Simulation summary

crystal & system & theory & remark & result \\
\hline
Br-substituted ZnO (P63mc, O-site dopant fraction 1.39%, dopant density 5.9×10²⁰ cm⁻³) & without spin-orbit coupling, periodic arrangement of neutral dopant atoms, undoped bulk r2SCAN cell dimensions & DFT-r2SCAN & not checked against measurements & electron–dopant scattering potential (rms matrix element × cell volume) for states 0.40 Å⁻¹ apart and 0.54 eV from the band edge 62 eV Å³ \\
missing O atom with H added, near the boundary of amorphous SiO$_2$ on amorphous InGaZnO$_4$ & 0.1 Å from interface 2 on the amorphous SiO$_2$ side & DFT-HSE06 & one site in one model; the passivant doesn't stay bonded at the defect & net spin polarization N↑ − N↓ in charge state +1 0.00 Bohr magnetons; nearest-neighbour distance of the H atom (H–O), q = +1 0.982 angstrom; atomic charge of H in the intrinsic atomic orbital basis, charge state +1 0.37 e \\